DFT results

Task: estimate the mBEEF result for tetragonal ScPtPd₂ (space group P4/mmm, #123) (at 10 gigapascals).
Answer: mean atomic volume 15 A^3/atom